DFT results

With r2SCAN meta-GGA, we obtain for Sr3RhO5 (Pnnm) a ρ of 5.68 g/cm^3, a formation energy with respect to competing phases of 15 meV/atom, an atomization energy per atom of 5.16 eV atom⁻¹ and a density of states at the Fermi energy of 0.24 per eV per atom.

With r2SCAN meta-GGA, we obtain for NaFe4N4 (I4/m) a ρ of 4.93 g/cm^3, a formation energy with respect to competing phases of -1 meV/atom, an atomization energy per atom of 4.49 eV atom⁻¹ and a density of states at the Fermi energy of 0.14 per eV per atom.